Computed values

Within r²SCAN, Sc3HfPt2 (Pmc21) is found to have a ⟨ε2^inter⟩ (800–2500 nm) of 27.
Within r²SCAN, Ca2In3Sn4 (C2/m, No. 12) is found to have a Re εr at 633 nm wavelength of -24 and an ε2 at 633 nm of 28.
MnRh3Al2 (P-3m1) was studied in r2SCAN+SOC, where its magnetocrystalline anisotropy K equals 0.19 MJ/m³, its magnetocrystalline anisotropy energy equals 0.095 meV per magnetic atom, its μ₀H_a equals 0.71 T, its magnetic hardness parameter equals 0.73, its BH_max limit equals 88 kJ/m³ and its net spin magnetization equals 0.67 T.
Within r²SCAN, GdO(OH) (P21/m, No. 11) is found to have an average Bader volume per Gd atom of 14.6 Å^3, an average Bader volume per O atom of 14.6 Å^3 and an average Bader volume per H atom of 2.7 Å^3.